| Compound | Symmetry | Case | Theory | Remark | Result |
|---|---|---|---|---|---|
| amorphous oxide with a metal composition of In:Ga:Zn = 3:1:2 | - | O atom (neighbours Zn at 2.03 Å (which has 3 O), In at 2.15 Å (5 O), Zn at 2.16 Å (4 O), In at 2.26 Å (5 O); 2.55 Å from the defect) at an O vacancy holding one H (charge -1; as H on metal; the missing O was bonded to 1 In and 3 Zn; nearest metals Zn at 1.7 Å, Zn at 1.9 Å, In at 2.0 Å, Zn at 2.1 Å and Zn at 3.3 Å) | LAK ΔSCF on r²SCAN geometries | not checked against measurements; a learned potential made the glass; it may ionize in a larger cell; metals trap two of the electrons, and in HSE06 such forms are almost never as stable as charge +1; without the cell's charged background, about 0.2 eV higher per unit of positive charge | O 1s binding energy relative to the average for oxygen in the defect-free film -0.34 eV |
| hexagonal GaN | - | As-As pair (As_N–As_N), total magnetization (μB): 0 for q = +2, 1 for q = +1 | HISS | such values missed their lab check | vertical PL energy, conduction band electron captured by the defect at q = +2 1.52 eV; Franck-Condon photoionization energy for electron release from charge +1 3.59 eV; vertical emission energy for recombination of a valence band hole with the defect in charge state +1 0.47 eV; vertical optical ionization energy, hole to the valence band, initial charge state +2 2.53 eV |
| Co | P63/mmc, hexagonal | interstitial He at the prismatic ⟨a⟩ edge dislocation, Burgers vector b = 1/3⟨11-20⟩, dislocation line ∥ [0001], glide plane (1-100), defect spacing along the line 8.2 Å | r²SCAN on RPBE geometries | this method missed its lab check in other metals; this method wrongly puts fcc cobalt below hcp | segregation energy to the dislocation, sign chosen so that positive means attraction 1.61 eV |
| rutile MgF2 | P42/mnm, tetragonal | Pt atom occupying a Mg lattice site | r2SCAN | this charge state isn't settled | distance between Pt and its nearest neighbor F in the +1 charge state 1.99 Å; off-center distance of the Pt dopant, charge state +1 0.00 Å; distance between Pt and its nearest neighbor F in the 0 charge state 2.16 Å; off-center distance of the Pt dopant, charge state 0 0.00 Å; distance between Pt and its nearest neighbor F in the -1 charge state 2.14 Å; off-center distance of the Pt dopant, charge state -1 0.00 Å |
| atomic H adsorbed on Si-terminated IrSi(011) (axes b < a < c) precovered with 8.9 CH3 per nm² | - | lateral cell area: 1.57 nm² | r²SCAN+rVV10//rev-vdW-DF2 | the same calculation in rev-vdW-DF2 missed its lab check on clean surfaces; the layer has a lower arrangement that the search missed | ΔE_form, H2(g) reference -0.79 eV; change in adsorption energy relative to the clean surface (positive = weaker binding) -0.26 eV |
| monoclinic Ga2O3 | - | Re atom occupying a Ga lattice site, charge +1, spin 3/2, on the Ga site with 6 O at a mean 2.00 Å, about Cs symmetry, nucleus: Ga with 6 O at 1.91 to 2.14 Å, 3.15 Å from the atom with the most spin, mean of 2 alike | HSE06 | the isotropic part lacks core polarization | ⁶⁹Ga isotropic hyperfine coupling 34.6 MHz; Ga-69 dipolar hyperfine constant A_dip (A∥ = A_iso + 2A_dip) 1.08 MHz |
| h-BN | - | Al-C pair (Al_B–C_B), at the measured lattice, charge 0, spin 1/2, about C1 symmetry, nucleus: N with 1 C at 1.40 Å and 2 B at 1.43 to 1.46 Å, 1.4 Å from the atom with the most spin | HSE06 | - | ¹⁴N Fermi contact hyperfine constant -2.24 MHz; nitrogen-14 anisotropic hyperfine parameter (A∥ − a)/2 1.57 MHz; quadrupolar coupling constant CQ for nitrogen-14 2.06 MHz; η_EFG 0.27; ∫(ρ↑ − ρ↓) dV over the atom's Voronoi cell 0.031 electrons; s contribution to the site's PAW-sphere spin magnetisation -0.001 electrons |
| interstitial Rh in amorphous Ge2As3Se5 | - | charge state 0, averaged over the lowest-energy site in each cell | r2SCAN | a learned potential made the glass; charge or spin leaves the guest in some cells; the guest binds to a flaw of the glass in some cells | net Bader charge of Rh 0.04 e; net spin moment 1 μB |
| (001) facet of monoclinic-phase HfO2, fluorinated to 7.6 bridging F per nm² | - | C atom (bonded to H and 2 C) of intact adsorbed acetylacetone (enol), surface coverage 0.95 nm⁻² | r²SCAN on r²SCAN+rVV10 geometries | one of several forms of this termination; the surface is metastable, as it has a lower form | initial-state Bader charge of C (no core hole) 0.24 e; Bader charge on C in the core-hole state, including the charge of the hole -1.27 e; increase in the adsorbate's Bader electron population with the core hole (an overestimate of the charge transfer) 0.10 |
| S substituting for Rh at the coincidence interface of RhAl(110) with O-terminated α-quartz SiO2(0001) | - | one solute atom per 1.25 nm², matched at 10:6 surface cells, rotated by 0°, SiO2 strained by 0.9% and -1.1% | r2SCAN | this method missed its lab check; an idealized interface, with no sites tried inside the SiO2; the partner has distorted; the fracture surfaces are metastable; the conductor would break within itself first; the bare oxygen-rich face may have a lower form | Rice-Wang change in work of separation per solute atom, solute on the RhAl fracture surface (negative if embrittling) -0.86 eV; change in work of separation per unit area, solute on the RhAl fracture surface -0.11 J m-2 |
| amorphous In-Zn oxide (In:Zn = 5:1) | - | O atom (bonded to 3 In; 3.41 Å from the defect) at interstitial H (charge -1; as H on metal; nearest metals In at 1.9 Å, In at 1.9 Å, In at 2.3 Å, In at 3.0 Å and Zn at 3.6 Å) | HSE06 on r²SCAN geometries | such values missed their lab check; a learned potential made the glass; usually not the lowest form at this charge | electric quadrupole coupling constant C_Q of the O-17 nucleus 3.57 MHz |
| amorphous InGaZnO4 (cooled at 3 K/ps) | - | Zn atom (bonded to 4 O; 2.27 Å from the defect) at an O vacancy (charge +2; the missing O was bonded to 2 In, 1 Ga and 1 Zn; nearest metals Zn at 2.3 Å, Ga at 2.3 Å, In at 2.4 Å, In at 2.4 Å and Zn at 3.7 Å) | HSE06 on r²SCAN geometries | such values missed their lab check; a learned potential made the glass | ⁶⁷Zn quadrupolar coupling constant C_Q -29.9 MHz |